Computed values

formula, space group, case, method, remark, compression modulus [GPa]
GaNbO₄ (gallium orthoniobate), Cmmm, -, PET-OMat-S (machine-learned potential), -, 172
Na₂SiN₂, C2/m, -, PET-OMat-S+D3(BJ) (machine-learned potential), -, 44
Fe₂IrB₃, R32, -, DFT-PBEsol, -, 318
ZrNb6Au, Amm2, -, PET-MAD-S 1.6 (machine-learned potential), -, 132
Nb₃TaRu₄, P4/mmm, -, DFT-r2SCAN, -, 242
Hf₆CoSe₂, P6̄2m, -, MACE-MPA-0 (machine-learned potential), -, 139
Mo3Mn2, P4/mmm, -, SevenNet-l3i5 (machine-learned potential), -, 194
ScPdLiAl, F4̄3m, in the unit cell of ScNiLiAl, MACE-MPA-0 (machine-learned potential), -, 124
K₂HfPoO₆, Fm3̄m, -, DFT-r2SCAN, -, 154
C₄H₁₂Br₄FeN, F4̄3m, -, SevenNet-l3i5+D3(BJ) (machine-learned potential), -, 8
Ta₄Mn, I4/m, -, MACE-MPA-0 (machine-learned potential), -, 237
Pd₄Ag₂MgZn, P4/mmm, -, DFT-HSE06, -, 119
Co₃Ga₂B₂, Cmmm, -, DFT-PBEsol, -, 203
BaLa₄Y₄, I4/mmm, in the unit cell of BaEu₄Y₄, DFT-PBEsol, -, 28
TiF3, Pm-3m, -, DFT-PBEsol, -, 112
Ba₂BiI, R3̄m, -, DFT-HSE06, -, 19
TaW₂SiMo₂, I4/mmm, -, PET-OMat-S (machine-learned potential), -, 236
LaYAl₂, P4/mmm, -, PET-OMat-S (machine-learned potential), -, 56
Ti₂PdAuGa₄, Amm2, -, MACE-MPA-0 (machine-learned potential), doubtful: it relaxed to a cell whose proportions differ from the given one's by over 8%, 122
ZnPb₂Sn₃Te₅Se, Cm, -, PET-MAD-S 1.6 (machine-learned potential), -, 27
MnFe3Co2Pd4, Pmm2, -, PET-OMat-S (machine-learned potential), -, 155
Ir₂As₃N, P2₁, -, SevenNet-l3i5 (machine-learned potential), doubtful: it relaxed to a cell whose proportions differ from the given one's by over 8%, 132
HfMnCrO6, P312, -, MACE-MPA-0 (machine-learned potential), -, 195
Ti2CoSi2, P4/mbm, -, DFT-HSE06, -, 188